According to r²SCAN, Cs3RbLi2In2Br12 (space group R3m) (on the lattice of Cs3RbLi2In2Cl12) has a calculated smallest direct gap of 2.912 eV.